Simulation summary

r2SCAN meta-GGA predicts that Hf₀.₅Zr₀.₅O₂ (polar orthorhombic, No. 29) doped with Y and V on 9.38% and 9.38% of the cation sites respectively (stress-free, one Hf₁₃Zr₁₃Y₃V₃O₆₄ SQS, monodomain, 1 = long axis, 3 = polarization direction with fluorite as the nonpolar reference) (remark: not checked against measurements; the polar phase is strongly distorted; functionals disagree widely) has a piezoelectric stress coefficient e33 of -1.36 C/m2. r2SCAN meta-GGA predicts that polar orthorhombic (Pca21) HfO2 with La on 6.25% of the cation sites and compensating vacancies on 1.56% of the O sites, with the dopants filling adjacent cation planes in turn, normal to the polar phase's b axis (stress-free, Hf30La2O63 cell, single domain, axis 1 the long one and 3 along the polarization as counted from fluorite) (remark: not checked against measurements) has a piezoelectric stress coefficient e33 of -1.54 C/m2, a piezoelectric stress coefficient e31 of -2.21 C/m2, a piezoelectric stress coefficient e32 of -1.53 C/m2, a piezoelectric stress coefficient e15 of -0.47 C/m2 and a piezoelectric stress coefficient e24 of 0.53 C/m2.